DFT results

| Compound | Space group | Case | Functional | Calculated gap between filled and empty levels [eV] |
|---|---|---|---|---|
| Sn2Pb5Se7 | P-1 | Bi substituting for Sn, 1/4 substitution | DFT-HSE06 | 0.000 |